Calculated properties

rhodium zirconium telluride (RhZr2Te6) [C2/m, monoclinic], (001) slab
functional: r²SCAN
surface energy: 0.0 J m⁻²